First-principles data

| compound | system | theory | remark | result |
|---|---|---|---|---|
| reaction Mo((CH3)3CN)2Cl2* → Mo((CH3)3CN)2Cl* + Cl* on Mo(110) precovered with 11.4 O per nm² | 1.75 nm² cell | harmonic transition-state theory on r2SCAN+rVV10//rev-vdW-DF2 | the same calculation in rev-vdW-DF2 missed its lab check on clean surfaces' barriers; the layer rearranges into a higher form than its reference, and a lower one may exist; it may split as it lands; the layer has a lower arrangement that the search missed; the barrier may be too high, as the path starts above the reactants' lowest state; may be too fast, as any rise to the separated fragments isn't counted | log₁₀ of the forward rate constant kf (s⁻¹) at 200 °C 3.3; log₁₀ of the forward rate constant kf (s⁻¹) at 300 °C 5.2; log₁₀ of the forward rate constant kf (s⁻¹) at 400 °C 6.6 |
| elementary step Ru(acac)2(CO)2* → Ru(acac)2(CO)* + CO* on Ru(0001) with 15.7 Zn nm⁻² preadsorbed | 1.59 nm² cell, acac: acetylacetonate | harmonic transition-state theory on optB88-vdW//rev-vdW-DF2 | the same calculation in rev-vdW-DF2 missed its lab check on clean surfaces' barriers; may be too fast, as any rise to the separated fragments isn't counted | log₁₀ of the forward rate constant kf (s⁻¹) at 200 °C -5.0; log₁₀ of the forward rate constant kf (s⁻¹) at 300 °C -2.0; log₁₀ of the forward rate constant kf (s⁻¹) at 400 °C 0.1; log10 of the probability of reaction per surface impingement from the gas at 300 °C -15.0 |
| H-elimination step cyclo[C(CHO)CHCHCHCH]* → cyclo[C(CO)CHCHCHCH]* + H* on an Rh(100) slab | - | harmonic transition-state theory on RPBE//rev-vdW-DF2 | - | log₁₀ of the forward rate constant kf (s⁻¹) at 200 °C 5.8; log₁₀ of the forward rate constant kf (s⁻¹) at 300 °C 7.1; log₁₀ of the forward rate constant kf (s⁻¹) at 400 °C 8.0; log10 of the reverse rate constant in s⁻¹ at 300 °C, per site at unit coverages 4.4 |
| reaction Ir(C2H4)2(acac)* → Ir(C2H4)(acac)* + C2H4* on Ir(111) precovered with 7.4 O per nm² | 1.61 nm² cell, acac: acetylacetonate | harmonic transition-state theory on optB88-vdW//rev-vdW-DF2 | the same calculation in rev-vdW-DF2 missed its lab check on clean surfaces' barriers; may be too fast, as any rise to the separated fragments isn't counted | log₁₀ of the forward rate constant kf (s⁻¹) at 200 °C 5.2; log₁₀ of the forward rate constant kf (s⁻¹) at 300 °C 7.0; log₁₀ of the forward rate constant kf (s⁻¹) at 400 °C 8.3 |
| surface reaction Al(C2H5)3_ads → Al(C2H5)2_ads + C2H5_ads at the Al/Ru-terminated (110) surface of RuAl | - | harmonic transition-state theory on optB88-vdW//rev-vdW-DF2 | the same calculation in rev-vdW-DF2 missed its lab check on barriers | log₁₀ of the forward rate constant kf (s⁻¹) at 200 °C 9.0; log₁₀ of the forward rate constant kf (s⁻¹) at 300 °C 9.8; log₁₀ of the forward rate constant kf (s⁻¹) at 400 °C 10.3; log10 of the reverse rate constant in s⁻¹ at 300 °C, per site at unit coverages 7.8; log10 of the probability of reaction per surface impingement from the gas at 300 °C 0.0 |